Simulation summary

Calculations on BaAuH2 (P21/c) with r2SCAN meta-GGA yield a formation energy of -0.54 eV/atom.